Calculated properties

With HSEsol, we obtain for Zn₂TeS (Cm) a formation energy of -0.73 eV per atom.
With DFT-r2SCAN, we obtain for AgScSe₂ (P3m1) an incompressibility of 63 GPa.
With DFT-r2SCAN, we obtain for Ba5Bi2O2 (P4/mmm) a cell volume per atom of 34.5 Å3/atom.
With r²SCAN+U, with HSE06's ε∞, we obtain for Y3VO6 (R-3) an ε(0) of 12.3.
With DFT-HSE06, we obtain for Ca₃CdO₄ (Imm2) a formation energy of -2.46 eV per atom.
Calculations on SrCaPd (P2₁/c) with DFT-r2SCAN yield a calculated VBM–CBM gap of 0.00 eV.
With PBEsol, with HSE06's band energies, we obtain for monoclinic Ag₂CO₃ an absolute value of the Seebeck coefficient S at p = 10¹⁸ cm⁻³ (p-type, same model) of 590 uV/K and a hole density-of-states effective mass (HSE06 bands) of 2.49 m_e.
With DFT-r2SCAN, we obtain for Ge3AsP2 (C2/m) an incompressibility of 25 GPa.
Calculations on Mn₃Fe (Immm) with DFT-r2SCAN yield a modulus of elasticity in shear of 76 GPa and an E-modulus of 178 GPa.
With DFT-HSE06, we obtain for AlVO₄ (P-1) (temperature: 300) a phonon thermal conductivity in the direction of highest conductivity at 300 K from HSE06 Boltzmann transport calculations of 9.66 W/(m·K), an average lattice thermal conductivity without isotope scattering at 300 K from the Boltzmann transport equation using HSE06 of 8.45 W/(m·K), a Γ_4ph/Γ_total of heat-carrying modes (300 K, BTE, HSE06) of 6.0 %, a mean free path above which phonons carry half of the heat at 300 K (Boltzmann transport, HSE06) of 74.4 nm, a κph(300 K) along a from HSE06 Boltzmann transport calculations of 9.25 W/(m·K) and a HSE06 phonon thermal conductivity in the b direction at 300 K from Boltzmann transport theory of 8.52 W/(m·K).
Calculations on Cu₂InAlSe₂S₂ (P1) with r²SCAN+rVV10 yield a formation energy of -0.71 eV per atom.
Calculations on HgCd₂Te₃ (Cmc2₁) with DFT-HSE06 yield a calculated smallest valence-to-conduction band separation at the same k-point of 1.06 eV.
With r²SCAN+rVV10, we obtain for the (0001) face of Pt₇Au₂ (P-31m) an E_surf of 1.80 J/m^2.
Calculations on Cu2ZrIn (Fm-3m) with DFT-r2SCAN yield a net magnetization of 0.00 μB per atom.
Calculations on PrRh6Ge4 (P-6m2) with DFT-r2SCAN yield a calculated density of 10.12 g/cm3, an E_hull (compound itself excluded from the hull) of -40 meV/atom and a total density of states (TDOS) at EF of 0.35 per eV per atom.
With r²SCAN+rVV10, we obtain for Rb₂PtAs₂ (Cmcm) a formation energy of -0.60 eV per atom.
Calculations on Bi3Se4Br (C2/m) with optB86b-vdW yield a cell volume per atom of 28.8 Å3/atom.
With DFT-r2SCAN, we obtain for cubic SnO₂ (Pa-3) an aa component of the lattice thermal conductivity tensor at 300 K (BTE with r2SCAN force constants) of 19.93 W/(m·K), a BTE-calculated b-direction phonon thermal conductivity κph at 300 K in r2SCAN of 19.93 W/(m·K), a κL along c at 300 K (r2SCAN-BTE) of 19.93 W/(m·K), a r2SCAN BTE mean free path Λ50 at 50% thermal conductivity accumulation at 300 K of 47.2 nm, a r2SCAN-BTE orientationally averaged lattice thermal conductivity at 300 K in the isotopically pure limit of 20.61 W/(m·K) and a four-phonon (4ph) share of scattering among the phonons responsible for heat transport at 300 K from the Peierls–Boltzmann equation in r2SCAN of 2.0 %. Experimentally, SnO2 (rutile, P42/mnm) has a thermal conductivity of 55 W/(m K) (in the basal plane). Experimentally, SnO2 (tetragonal, P42/mnm) has a thermal conductivity of 51.4 W/(m K) (single crystal, along c, 298 K, laser flash).
With PBEsol against the same mixture relaxed again, we obtain for Sc₃ZrO (Cm) (compare: mixture) a PBEsol decomposition energy ΔE_decomp (compound minus competing-phase mixture) of 0.0 meV/atom.
Calculations on FeCo₂ (P4/mmm) with DFT-r2SCAN yield a maximum magnetic moment on an individual atom of 3.02 μ_B, a saturation magnetization of 2.29 T, a magnitude of the spin polarization at the Fermi level of 63 % and an energy of the lowest non-ferromagnetic order relative to the ferromagnetic state of 278 meV per magnetic atom.
Calculations on GdTe₃ (Cmcm) with DFT-HSE06 yield a calculated VBM–CBM gap of 0.00 eV.
With Boltzmann equation in r²SCAN+rVV10, we obtain for kesterite-type Cu₂ZnSiTe₄ a wave-like tunneling fraction of the lattice thermal conductivity at 300 K from the Boltzmann transport equation with r2SCAN of 0.98 %, a ratio of largest to smallest principal lattice thermal conductivity at 300 K from the phonon Boltzmann equation at the r²SCAN level of 1.05, a lowest directional κL at 300 K (r2SCAN, phonon BTE) of 8.41 W/(m·K), a mean ratio of phonon line width to phonon frequency at 300 K (DFT-BTE, r2SCAN) of 1.08 % and a lattice thermal conductivity (κxx + κyy + κzz)/3 at 300 K (r2SCAN, BTE) of 8.69 W/(m·K).
With phonons at Γ and the response to a field (r²SCAN), we obtain for MgCdO2 (Pna21) (temperature: 900, bands: hse06, carriers: electrons, doping: 19) a static dielectric constant used in AMSET of 7.7 and an effective polar phonon frequency in energy units of 64 meV.
Calculations on Cu₃ZnV₄O₁₄ (P1) with DFT-HSE06 yield a mean free path above which phonons carry half of the heat at 300 K (Boltzmann transport, HSE06) of 9.7 nm and a Γ_4ph/Γ_total of heat-carrying modes (300 K, BTE, HSE06) of 28.6 %.
Calculations on Mg2InPN4 (Pmn21) with DFT-r2SCAN yield a calculated smallest valence-to-conduction band separation at the same k-point of 2.36 eV.
Calculations on LaCoN₃ (C2/m) with strained cells' levels (r²SCAN, without spin-orbit coupling) yield a deformation potential constant E1 for electrons of 1.2 eV.
With Boltzmann equation in r²SCAN, we obtain for Hg₂BeTe₃ (Cc) (temperature: 300) a lattice thermal conductivity (κxx + κyy + κzz)/3 at 300 K (r2SCAN, BTE) of 0.72 W/(m·K), a minimum over directions of the r2SCAN lattice thermal conductivity (LTC) at 300 K of 0.67 W/(m·K), a r2SCAN anisotropy ratio (max/min) of the lattice thermal conductivity κL at 300 K of 1.17, a r2SCAN average phonon linewidth-to-frequency ratio at 300 K of 4.9 % and a wave-like tunneling fraction of the lattice thermal conductivity at 300 K from the Boltzmann transport equation with r2SCAN of 13.02 %.
With DFT-r2SCAN, we obtain for Pd₃Ag₄ (Immm) an incompressibility of 135 GPa.
With DFT-HSE06, we obtain for PbTi₂O₆ (P-31m) a Δn at 193 nm (HSE06 bands) of 0.081 and a refractive index n at 193 nm from the HSE06 band structure of 1.81.
With DFT-r2SCAN, we obtain for A15 Mo₃Ge (Pm-3n) a spread of the SC gap Δ(k) over the FS (r2SCAN, incl. any SOC correction) of 36 %, an intrinsic London penetration depth from r²SCAN, with any correction for spin-orbit coupling of 41 nm, a ξ0 (clean limit, r2SCAN + any SOC correction) of 414 nm, a λep⟨(ħω)²⟩ in r²SCAN, including any correction for spin–orbit coupling of 279 meV², a logarithmic moment ω_log of the Eliashberg spectral function at the r2SCAN level, after any spin-orbit correction of 22.7 meV and a thermodynamic critical field Hc at 0 K of 15 mT.
Calculations on the (131) face of Sc₂Ir₃Al (Cmmm) with DFT-r2SCAN yield an E_surf of 2.04 J/m^2.
With DFT-r2SCAN, we obtain for the (100) face of Mn₃Co₂₀B₆ (Fm-3m) an E_surf of 2.62 J/m^2.